r2SCAN meta-GGA gives an O vacancy with Mg in place of Hf beside it near the interface of amorphous HfO2 on amorphous In2O3 (0.6 Å into the amorphous In2O3 from interface 1) (remark: one site in one model; shallow levels aren't counted; a nearby site is lower; a lower state of another sort isn't counted) a stable charge with the Fermi level at the VBM of amorphous In2O3 of 2 e and a stable charge with the Fermi level at the CBM of amorphous In2O3 of 0.00 e.